First-principles data

When Cl6IrNaRb2 (Fm-3m, #225) is calculated with PBEsol, the static dielectric constant is 8.4. We ran r2SCAN+D3(BJ) on BaF6Si (Fm-3m, #225) and found that its static dielectric constant is 4.4. We ran PBEsol on In2TeS5 (P1) and found that its static dielectric constant is 16.0. When ClLaLiN (R3m, #160) is calculated with PBEsol, the static dielectric constant is 14.0. When BrClHNa (Cm, #8) (+1.5% isotropic strain within the (100) plane) is calculated with r²SCAN, the static dielectric constant is 6.9. When Rb4Br3I (Cmmm) is calculated with r²SCAN, the static dielectric constant is 5.0. When Ba2LaNbO6 (R-3, #148) (biaxially strained by +1.6% in the (0001) plane, cell otherwise fixed) is calculated with PBEsol, the static dielectric constant is 77.1. Experimentally, unstrained Ba2LaNbO6 (phase not stated) has a static permittivity of 37.4 (ceramic, at 7.2 GHz). When C2CuNa (P4/mmm, #123) (+1% isotropic strain within the (110) plane) is calculated with r²SCAN (remark: doubtful), the static dielectric constant is 6.4. When Ge2InO7Sc (C2, #5) is calculated with r²SCAN, the static dielectric constant is 13.5. We ran r²SCAN on BiNa2Te4Y (P2/m, #10) (biaxially strained by +2% in the (100) plane, cell otherwise fixed) and found that its static dielectric constant is 29.3. When thortveitite-type O7Sc2Si2 (-1.5% isotropic strain within the (100) plane) is calculated with PBEsol, the static dielectric constant is 10.3. When AgF6Sb (R-3, #148) (pressurized to 12 GPa) is calculated with PBEsol (remark: doubtful), the static dielectric constant is 6.4. When GaLi2Te4Tl (I-4, #82) is calculated with r2SCAN+D3(BJ), the static dielectric constant is 11.5. When BeMgP4Si2 (I-4, #82) is calculated with PBEsol (remark: doubtful), the static dielectric constant is 11.4. We ran PBEsol on Cd4ZnTe5 (I-4m2) (remark: doubtful) and found that its static dielectric constant is 12.0. We ran r²SCAN on CaK2Te4Zn2 (C2/m, #12) (with the lattice vectors of K2CaCd2Te4) and found that its static dielectric constant is 13.0. We ran PBEsol on CdK2S4Sn (C2, #5) (uniaxial strain ε = +1.6% along [010]) and found that its static dielectric constant is 9.3. When INaSrTe (R3m, #160) is calculated with PBEsol, the static dielectric constant is 9.2. We ran r²SCAN on CsLiPtF6 (P312) and found that its static dielectric constant is 5.0. We ran r²SCAN on CsFH (C2/m, #12) (uniaxial strain ε = +1.5% along [100]) and found that its static dielectric constant is 5.8. We ran PBEsol on KHClI (Pm) (at 8 GPa) and found that its static dielectric constant is 8.2. When LaLuNb2O8 (Cm) is calculated with r²SCAN, the static dielectric constant is 52.7. When N2SiZn (I-42d, #122) (-1.2% isotropic strain within the (001) plane) is calculated with PBEsol, the static dielectric constant is 9.3. When As3B4GaPSb (P1, #1) (uniaxial strain ε = -2.4% along [100]) is calculated with r²SCAN, the static dielectric constant is 10.9. We ran r²SCAN on TeS (P1) (-3% biaxial strain in the (001) plane, other dimensions held) (remark: doubtful: it relaxed to a cell whose proportions differ from the given one's by over 8%) and found that its static dielectric constant is 14.7. We ran PBEsol on beta-Ag2CdI4 (I-42m, #121) and found that its static dielectric constant is 6.9. When γ-O2Te (P212121, #19) is calculated with PBEsol, the static dielectric constant is 17.5. As measured, O2Te (P41212) has a static permittivity of 23.4 (single crystal, 298 K). We ran r2SCAN+D3(BJ) on O2Zr (P42/nmc, #137) and found that its static dielectric constant is 48.8. When O2Zr (P42/nmc) is measured, the static permittivity is 26 (tetragonal, ceramic, 298 K, at 100 kHz). We ran PBEsol on Bi2CaHfO6 (R3, #146) (pressurized to 6 GPa) and found that its static dielectric constant is 32.7. When Al4InP3Se3 (Pmm2, #25) (with the lattice vectors of Al4GaP3Se3) is calculated with r²SCAN, the static dielectric constant is 9.1. When Mg2HgZn2Se5 (I-4m2) (at 0.5 GPa) is calculated with r²SCAN, the static dielectric constant is 10.6. When BaNbO6Sb (Cm, #8) is calculated with r2SCAN+D3(BJ), the static dielectric constant is 12.8.